Computed values

## V2Pt6B (space group Fm-3m, No. 225)
DFT (r2SCAN) results
mass density: 16.29 g/cc
mean nearest-neighbor separation: 2.250 Å
a: 8.059 Å
average of the 12 shortest interatomic distances from the V site: 2.850 Å

## BaFeRhO6 (space group P312), at 3 GPa
DFT-LDA results
calculated Eg: 0.00 eV

## Li2I3BrF2 (space group I4mm, No. 107)
DFT (PBEsol) results
cell volume per atom: 26.0 Å3/atom

## Sc4RhNi2Ga (space group R-3m, No. 166)
MACE-MPA-0 (machine-learned potential) results
G_Hill: 46.14 GPa
VRH Young's modulus: 120.2 GPa
elastic constant C11: 163.9 GPa
elastic constant C12: 74.82 GPa
elastic constant C13: 66.88 GPa
elastic constant C33: 169.9 GPa

## Hf5BSn3 (space group P63/mcm, No. 193)
SevenNet-0 (machine-learned potential) results
G_Hill: 45.35 GPa
VRH Young's modulus: 120.5 GPa
elastic constant C11: 186.4 GPa
elastic constant C12: 95.47 GPa
elastic constant C13: 81.16 GPa
elastic constant C33: 166.2 GPa

## TaRhAu (space group I4mm, No. 107), ε_biax = -3.6% in the (001) plane
DFT (r2SCAN) results
spectral reflectance at 589 nm: 42.38 %
589 nm refractive index: 4.134
extinction coefficient k at 589 nm: 1.529
193 nm refractive index: 1.602
extinction coefficient k at 193 nm: 2.420

## TiMo3 (space group R-3m, No. 166), +3% biaxial (11-20) strain at constant perpendicular cell length
DFT (r2SCAN) results
density of states within about 0.2 eV of the Fermi energy: 0.824 states/eV per atom
average Fermi velocity: 5.117 10⁵ m/s
energy relative to the unstrained structure: 40.07 meV per atom
average in-plane normal stress (+ tensile, − compressive): 13.21 GPa

## Ti4GaSn (space group P-6m2, No. 187)
DFT (PBEsol) results
spectral reflectance at 589 nm: 57.20 %
589 nm refractive index: 3.396
extinction coefficient k at 589 nm: 3.523
193 nm refractive index: 1.781
extinction coefficient k at 193 nm: 2.470

## PuGe2 (space group C2/c), +2.25% uniaxial strain along [001]
DFT-LDA results
remark: doubtful: the cells may differ in a second way, such as a distortion that only some of them made, so their differences needn't come from the stated change
density of states within about 0.4 eV of the Fermi energy: 2.200 states/eV per atom

## 2H-CuAlO2 (space group P63/mmc, No. 194), ε_biax = +1.5% in the (10-10) plane
DFT-LDA results
calculated min. direct gap: 2.453 eV

## NbCoSi (space group F-43m, No. 216)
DFT (r2SCAN) results
cell volume per atom: 14.6 Å3/atom

## HfMnAuRh (space group F-43m, No. 216)
PET-OMat-S (machine-learned potential) results
lowest Γ-point phonon frequency excluding acoustic modes (imaginary reported as negative): 62.88 cm-1

## Ni3Sb2 (space group Ibam, No. 72), ε_biax = -1% in the (001) plane
r²SCAN+SOC results
density of states within about 0.2 eV of the Fermi energy: 0.461 states/eV per atom

## Au3Ag4Cu2In3 (space group P3m1, No. 156)
DFT (r2SCAN) results
density of states within about 0.4 eV of the Fermi energy: 0.260 states/eV per atom

## Zn5S3Se2 (space group R3m), -2.25% uniaxial strain along [0001]
mBJ results
CBM effective mass: 0.24 m₀

## Pt2Cu7 (space group Immm)
DFT (r2SCAN) results
formation energy per atom: -0.04 eV/atom

## CoGe2 (space group I4/mcm, No. 140)
CHGNet 0.3.0 (machine-learned potential) results
cell volume per atom: 14.3 Å3/atom

## NaTaI6 (space group C2/m, No. 12), ε_biax = -2% in the (010) plane
HSE06+D3 results
a: 7.431 Å
lattice parameter b: 12.56 Å
unit-cell edge length c: 7.183 Å
mass density: 5.073 g/cc
mean nearest-neighbor separation: 2.777 Å
smallest first-neighbour distance of sodium: 3.069 Å

## ordered CdS0.2Se0.2Te0.6 (space group R3m, No. 160)
hybrid DFT (HSE06) results
calculated Eg: 1.00 eV

## ordered Mg0.5Zn0.5Na2SiSe4 (space group Amm2, No. 38)
mBJ results
remark: doubtful
hole effective mass mh* harmonically averaged over directions: 1.281 m₀

## Nb8CuNi3Pt12 (space group R-3m)
BEEF-vdW results
formation energy per atom: -0.28 eV/atom

## Ag7Ni3 (space group C2/m, No. 12)
DFT (PBEsol) results
cell volume per atom: 14.8 Å3/atom

## Zr4SnC2Se (space group P-6m2, No. 187)
PBEsol+SOC results
density of states within about 0.2 eV of the Fermi energy: 0.362 states/eV per atom

## Na2LiAg3C6 (space group R32, No. 155)
hybrid DFT (HSE06) results
cell volume per atom: 20.5 Å3/atom